Calculated properties

## Ca$_{2}$NiPtP$_{2}$ [Pmc2$_{1}$], H interstitial defect
r2SCAN results
E$_{bind}$ (single H interstitial): -0.14 eV
effective volume of one added hydrogen atom: 1.3 Å3
M$_{tot}$(host cell + one H atom) − M$_{tot}$(host cell): 0.00 μB

## Mg$_{3}$ZrCu$_{8}$ [P3m1], H interstitial defect
r2SCAN results
E$_{bind}$ (single H interstitial): -0.09 eV
effective volume of one added hydrogen atom: 3.7 Å3
M$_{tot}$(host cell + one H atom) − M$_{tot}$(host cell): 0.00 μB

## Cu$_{7}$Ag [Pmmm], H interstitial defect
r2SCAN results
E$_{bind}$ (single H interstitial): -0.38 eV
effective volume of one added hydrogen atom: 2.7 Å3
M$_{tot}$(host cell + one H atom) − M$_{tot}$(host cell): 0.00 μB

## CaCuIn$_{5}$ [P4/mmm], H interstitial defect
r2SCAN results
remark: sensitive to the k-mesh
E$_{bind}$ (single H interstitial): -0.65 eV

## LaPd$_{5}$Ge$_{3}$ [Cmcm], H interstitial defect
r2SCAN results
E$_{bind}$ (single H interstitial): -0.13 eV
effective volume of one added hydrogen atom: 3.3 Å3
M$_{tot}$(host cell + one H atom) − M$_{tot}$(host cell): 0.00 μB

## ScPtIn [P-62m], H interstitial defect
r2SCAN results
E$_{bind}$ (single H interstitial): 0.20 eV
effective volume of one added hydrogen atom: 1.0 Å3
M$_{tot}$(host cell + one H atom) − M$_{tot}$(host cell): 0.00 μB

## Ni2N [P4/mmm], interstitial H
r2SCAN results
E$_{bind}$ (single H interstitial): -0.20 eV
effective volume of one added hydrogen atom: 1.5 Å3
M$_{tot}$(host cell + one H atom) − M$_{tot}$(host cell): 0.00 μB

## Zr$_{5}$Ga$_{2}$C$_{3}$ [R-3m], H interstitial defect
r2SCAN results
E$_{bind}$ (single H interstitial): 0.31 eV
effective volume of one added hydrogen atom: -1.2 Å3
M$_{tot}$(host cell + one H atom) − M$_{tot}$(host cell): 0.00 μB

## TaPd$_{9}$Sn$_{2}$ [P4/mmm], H interstitial defect
r2SCAN results
E$_{bind}$ (single H interstitial): -0.21 eV
effective volume of one added hydrogen atom: 2.4 Å3
M$_{tot}$(host cell + one H atom) − M$_{tot}$(host cell): 0.00 μB

## Sc$_{6}$Ni$_{2}$Ge [Immm], H interstitial defect
r2SCAN results
E$_{bind}$ (single H interstitial): 0.76 eV
effective volume of one added hydrogen atom: 0.8 Å3
M$_{tot}$(host cell + one H atom) − M$_{tot}$(host cell): 0.00 μB

## Ni$_{7}$PdSi$_{8}$ [P-1], H interstitial defect
r2SCAN results
E$_{bind}$ (single H interstitial): -1.01 eV
effective volume of one added hydrogen atom: 3.0 Å3
M$_{tot}$(host cell + one H atom) − M$_{tot}$(host cell): 0.00 μB